With ωB97M-V/SMD//B3LYP-D4, we obtain for silicon–hydrogen bond cleavage by the OH⁻ ion in water for silicon modeled as a Si(SiH₃)₃-H cluster (2 additional explicit waters, etchant concentration 1 mol/L, associative mechanism, alternative to the lowest-energy path located) (remark: this method missed its lab check) a Gibbs energy of activation at 25 °C taken as the largest increase from the reactants or any preceding minimum of 72.4 kJ mol⁻¹.
Calculations on a C atom (bonded to 3 H and C; one of 2 alike) of intact adsorbed acetylacetone (enol) on pristine GaN (101̄0) facet (adsorbate coverage of 1.01 per nm²) with PBEsol ΔSCF on r2SCAN+rVV10 geometries (remark: not checked against measurements; at best metastable, as a reacted form is lower) yield a core-level shift of C 1s with respect to the C bonded to 3 H and C in gaseous acetylacetone, averaged over 2 such atoms of -1.49 eV.